Simulation summary

Rb2KPdF6 in I4/m, no. 87, neutral vacancy on the F sublattice (2-fold site), 30-atom simulation cell by r2SCAN-L → mean density of states in a window of roughly ±0.4 eV centred on EF 0.247 states/eV per atom
IrPt8 in I4/mmm, no. 139 by DFT-LDA → mean density of states in a window of roughly ±0.2 eV centred on EF 1.830 states/eV per atom
B6AlInSb6As2 in Fmm2 by GGA-PBEsol → volume 19.7 A^3/atom
Pt4Cu5Ge in P-1, no. 2 by HSE → mean density of states in a window of roughly ±0.4 eV centred on EF 0.232 states/eV per atom